[r2SCAN] N6 Rb1 Sc2 Ti3 (P3m1, No. 156): energy of formation = -1.7 eV/atom
[r2SCAN] In2Ti8N9 (R-3m): net moment = 0.0 μB/atom
[r2SCAN] yttrium dialuminide (P6/mmm, No. 191): volume = 21 Å³/atom
[BEEF-vdW] Ga2 Ti1 Zn1 (P4/mmm, No. 123): net moment = 0.0 μB/atom
[r²SCAN+rVV10] In1 La4 Rb1 Te4 (10-2) (P2/m, No. 10): surface energy = 0.6 J/m2
[r²SCAN+rVV10] Al4 Po1 Sr2 Te7 (C2, No. 5): net moment = 0.0 μB/atom
[r²SCAN+rVV10] K6NaCu7Te7 (P63/m): volume = 27 Å³/atom
[r2SCAN] Cs4 F9 Na1 O3 Sn1 W1 (R3m, No. 160): shear modulus = 13 GPa, Young's modulus = 34 GPa
[r2SCAN] Nb5 Se8 Ta1 (Pm, No. 6): density = 6.89 g/cm³, energy above competing phases = -2 meV/atom, cohesive energy = 5.31 eV/atom, states at Fermi level = 0.44 per eV per atom
[r2SCAN] Ba2 N8 Si5 (101) (Pmn21, No. 31) (remark: may be polar): surface energy = 2.0 J/m2
[r²SCAN+rVV10] CuGeAsTe (P2/m): net moment = 0.0 μB/atom
[r2SCAN] Ru7 Ta1 Ti6 (21-34) (R-3, No. 148): work function = 3.7 eV